DFT results

crystal  space group  method  formation energy [eV atom⁻¹]
YCo2BSi  No. 107  SevenNet-l3i5 (machine-learned potential)  -0.67
magnesium beryllium selenide Mg3BeSe4  No. 215  DFT (PBEsol)  -1.07